DFT results

HSE12 gives arsenic trisulfide (No. 12) a calculated band gap of 1.66 eV. Measurements on As2S3 (phase not stated) find an optical gap of 2.5 eV (single crystal, 298 K, approximate one-photon absorption edge). HSE06 hybrid DFT gives KNaF2 (No. 166) a calculated band gap of 5.62 eV. HSE06 hybrid DFT gives In3Pb (No. 221) a calculated band gap of 0.00 eV. r2SCAN meta-GGA predicts that K2CdGeS4 (I-4) (on the lattice of K2CdGeSe4) has a calculated band gap of 2.42 eV.